Calculated properties

Calculations on Sc3ZnN [Pm-3m, No. 221] with r²SCAN (remark: without LO-TO splitting) yield a highest Γ-point phonon frequency of 471 cm-1. Calculations on Na3HgF6 [R3, No. 146] with PET-MAD-S 1.6 (machine-learned potential) (remark: without LO-TO splitting) yield a highest Γ-point phonon frequency of 434 cm-1. Calculations on ScZrS [P4/nmm, No. 129] with PBEsol (remark: without LO-TO splitting) yield a highest Γ-point phonon frequency of 371 cm-1. Calculations on LiSn2I5 [C2, No. 5] with optB88-vdW (remark: without LO-TO splitting) yield a highest Γ-point phonon frequency of 203 cm-1. With rVV10, we obtain for SnVTe4 [P-6m2] (remark: without LO-TO splitting) a highest Γ-point phonon frequency of 263 cm-1. Calculations on BaMn2Sn2 [I4/mmm, No. 139] with PBEsol (remark: without LO-TO splitting) yield a highest Γ-point phonon frequency of 213 cm-1. Calculations on PbZn3Te4 [R3m, No. 160] (on the lattice of HgZn3Te4) with HSE06 (remark: without LO-TO splitting) yield a highest Γ-point phonon frequency of 202 cm-1. Calculations on Ca2IrCuC [P4/mmm, No. 123] with SOGGA (remark: without LO-TO splitting) yield a highest Γ-point phonon frequency of 873 cm-1. Calculations on SnWMoTe6 [Cm, No. 8] with r²SCAN+rVV10 (remark: without LO-TO splitting) yield a highest Γ-point phonon frequency of 258 cm-1. Calculations on Ba2CuAu [P6_3/mmc, No. 194] (+1.5% uniaxial strain along [1-100]) with CHGNet 0.3.0 (machine-learned potential) (remark: without LO-TO splitting) yield a highest Γ-point phonon frequency of 112 cm-1. With HSE06, we obtain for Zr2PtNiGe2 [R3m, No. 160] (remark: without LO-TO splitting) a highest Γ-point phonon frequency of 243 cm-1. Calculations on VCrPt4 [Pmmm, No. 47] (+3% uniaxial strain along [010]) with PBEsol (remark: without LO-TO splitting) yield a highest Γ-point phonon frequency of 237 cm-1. Experiment gives unstrained SiC (15R, R3m) a highest zone-centre phonon of 965 cm⁻¹ (Raman). Calculations on 15R-silicon carbide [R3m, No. 160] (+1.6% biaxial strain in the (11-20) plane) with PBEsol (remark: without LO-TO splitting) yield a highest Γ-point phonon frequency of 890 cm-1. With PBEsol, we obtain for Sr2GaO4 [I4/mmm] (remark: without LO-TO splitting) a highest Γ-point phonon frequency of 613 cm-1. With PBEsol, we obtain for Pb5SnS4Se2 [P-3m1, No. 164] (+2.4% biaxial strain in the (11-20) plane, other dimensions held) (remark: without LO-TO splitting) a highest Γ-point phonon frequency of 214 cm-1. With r²SCAN, we obtain for ordered Ba0.75Ca0.25S [P4/mmm, No. 123] (on the lattice of Ba3CaSe4) (remark: without LO-TO splitting) a highest Γ-point phonon frequency of 262 cm-1.